aluminium nitride [P-6m2], nanosheet, 2 layers by GGA-PBE (remark: doubtful) -> ionization energy 5.55 eV; vs observed: AlN (P63mc): ionisation energy 9.5 eV (air-exposed epitaxial film, unchanged after sputter and anneal, synchrotron ARUPS)
cubic SrF2 [Fm-3m], O substituting for F, 1 in 16 by LDA -> substitution energy 4.65 eV
CuPt-ordered GaP0.5As0.5(11-20) surface [R3m], 6.0 Å film by RPBE -> calculated band gap 0.46 eV; vs observed: bulk GaP0.5As0.5 (alloy, F-43m): band gap 2.05 eV
NbZrTi2Si4 [Pm] by revPBE -> density of states within about 0.4 eV of the Fermi level 0.432 states/eV per atom
ordered CdSe0.5Te0.5(11-20) surface [R3m], 4.5 Å film by PBE+D3 -> ionization energy 5.53 eV
TiGe2O6 [C2] by MACE-MPA-0 (machine-learned potential) -> bulk modulus 24 GPa
HgZn2Te3 [P3m1], (11-20) surface, 6.6 Å film by LDA -> electron affinity 3.78 eV
elemental phosphorus, Sb(P) in a sheet, 12.5% Sb by r²SCAN -> height between the outermost atoms 1.592 Å, mean distance from the doped site to its 3 nearest neighbours 2.542 Å, change in area per atom 5.928 %
cadmium monoxide [Fm-3m], neutral V(Cd), 32-atom cell, Cd-rich by MACE-MPA-0 (machine-learned potential) -> defect formation energy 3.04 eV
elemental ruthenium(0001) surface, 4.3 Å film by GGA-PBE -> density of states within about 0.2 eV of the Fermi level 1.388 states/eV per atom
Cd3Br4Cl2 [P-1], nanosheet, 2 layers by rev-vdW-DF2 -> calculated smallest direct gap 3.099 eV
FeSi-type ruthenium monosilicide, neutral Si(Ru), 32-atom cell by vdW-DF-C09 (remark: doubtful) -> net spin moment of the cell 0.107 μB, largest spin moment on one atom 0.010 μB
ordered AlTe0.5Se0.5 [R3m], neutral Al(i), 52-atom cell, from the pure elements by optB88-vdW (remark: doubtful: it includes the strain energy of another functional's geometry) -> defect formation energy 1.97 eV
ordered Si0.5Ge0.25Sn0.25(11-20) surface [R3m], 10.3 Å film, hydrogen-capped by PBE+D3(BJ) -> electron affinity 3.48 eV
CuSe2 [Pnnm], (010) surface, 9.2 Å film by GGA-PBE -> density of states within about 0.2 eV of the Fermi level 0.481 states/eV per atom
Cd3SSeTe [P3m1], neutral V(Te) (site 2 of 2), 36-atom cell, from the pure elements by SevenNet-l3i5 (machine-learned potential) -> defect formation energy 2.11 eV
orthorhombic zinc germanium dinitride(100) surface, 8.2 Å film by LDA -> ionization energy 5.91 eV
ordered Cs0.25Rb0.75(110) surface [Fm-3m], 16.0 Å film by revPBE -> density of states within about 0.2 eV of the Fermi level 0.965 states/eV per atom
platinum ditelluride, nanosheet by GGA-PBE -> lattice constant a 4.014 Å, height between the outermost atoms 2.776 Å
NbMoS3Se, Cl(S) (site 1 of 3) in a sheet, 8.33% Cl by GFN1-xTB (tight binding) (remark: doubtful: the average over energy may be far from the value at the Fermi level itself, and can even change the other way) -> density of states within about 0.4 eV of the Fermi level 0.527 states/eV per atom
vacancy-ordered double perovskite caesium hexachloroplumbate(IV) by GGA-PBE -> energy of formation -1.39 eV/atom
TiVMo2O8 [P-1] by GGA-PBEsol -> density of states within about 0.4 eV of the Fermi level 0.605 states/eV per atom, spin polarisation near the Fermi level 6.52 %, largest spin moment on one atom 0.503 μB
carborundum(10-10) surface [P6_3/mmc], 12.4 Å film by GGA-PBE -> work function 5.92 eV; vs observed: SiC (phase not stated): work function 3.5 eV (effective Richardson value, thermionic emission)
NaCl-type indium(II) telluride(001) surface, 15.7 Å film by LDA (remark: doubtful: it includes the strain energy of another functional's geometry) -> surface energy 0.43 J/m2